Within GGA-PBEsol, a Pb$_{\mathrm{Sn}}$ center (site 3 of 3) in Bi$_{2}$Sn$_{3}$As$_{6}$ in Cm (1 of 9 replaced) is found to have an a-axis lattice constant of 7.128 angstrom, a b of 4.115 angstrom, a c-axis lattice parameter of 18.67 angstrom, a mean distance between the dopant and its 6 nearest neighbours of 2.988 angstrom and a per-atom volume change ΔV/V$_{0}$ of 0.577 %.
Within r2SCAN0, a neutral O$_{\mathrm{i}}$ center in Ba$_{2}$SrV$_{2}$O$_{8}$ in R-3m (26-atom simulation cell) is found to have a theoretical energy of the lowest unoccupied state relative to the highest occupied state of 3.251 eV, a net magnetic moment of the simulation cell (spin only) of 2 μ_B and a largest on-site spin moment of 1.293 μ_B.
A (110) film of LaY$_{3}$In$_{2}$ (~9 Å thick ({10-10} of the parent hexagonal lattice), outermost In replaced by Al) was studied in GGA-PBEsol, where its theoretical bandgap energy equals 0.00 eV.
Within GGA-PBEsol, a neutral V$_{\mathrm{Ba}}$ center (next to 4 Pd and 8 Sn) in Ba$_{2}$PdSn$_{3}$ in Fmmm (24-atom simulation cell) is found to have a N(E) within ~0.4 eV of E$_{F}$ of 0.573 states/eV per atom.
A neutral V$_{\mathrm{La}}$ center (site 5 of 5) in MgLa$_{14}$Bi in P4/mmm (pure-element reservoirs, 32-atom supercell) was studied in GGA-PBEsol, where its formation energy E$_{f}$ equals 1.39 eV.
the (1 0 1) Hf$_{4}$InSn surface in P4/mcc (4.3 Å thin film) was studied in HSEsol (remark: doubtful: it includes the strain energy of another functional's geometry), where its E$_{surf}$ equals 1.74 J/m².
Within MACE-MPA-0 (machine-learned potential), a neutral Sn$_{\mathrm{i}}$ center in AuSn$_{3}$Sb in P1 (pure-element reservoirs, 30-atom supercell) is found to have a formation energy E$_{f}$ of 1.06 eV.
Within r2SCAN-L, Hf12Ir3Pt in Fm-3 is found to have a theoretical bandgap energy of 0.00 eV.
Within DFT-LDA, the (1 1 0) PdAsO$_{4}$ surface in I4$_{1}$md (4.6 Å thin film) (remark: doubtful: it includes the strain energy of another functional's geometry) is found to have an E$_{surf}$ of 0.98 J/m².
the (0 0 1) CsTiTe$_{2}$ surface in C2/c (8.8 Å thin film) was studied in HSE, where its largest on-site spin moment equals 0.994 μ_B.
TiTa$_{4}$C$_{4}$ in I4/m was studied in r²SCAN, where its N(E) within ~0.4 eV of E$_{F}$ equals 0.381 states/eV per atom.
Within HSEsol, the (1 1 0) RuPdGa$_{2}$ surface in Fm-3m (10.7 Å thin film) is found to have a vacuum work function of 4.91 eV.
A neutral Zn-on-Mg antisite (next to 3 Ir, 1 Mg and 12 Zn) in Mg3IrZn8 in P3m1 (36-atom cell, from the pure elements) was studied in PET-OMat-S (machine-learned potential), where its formation energy E$_{f}$ equals 0.88 eV.
Within GAM, a sheet of Nb2CSe2 in P-3m1 (1 layer) (remark: doubtful: it includes the strain energy of another functional's geometry) is found to have an E$_{f}$ of -0.33 eV per atom.
Ca substituting for Mg (site 1 of 2) in Mg3WPt12 in P4/mmm (1 in 6) was studied in r²SCAN, where its N(E) within ~0.4 eV of E$_{F}$ equals 0.644 states/eV per atom.
HfSn2S3Se3 in P3m1 was studied in HSE06+D3(BJ), where its theoretical widest DOS gap near the Fermi level E$_{F}$ equals 1.367 eV and its theoretical energy of the lowest unoccupied state relative to the highest occupied state equals 1.367 eV.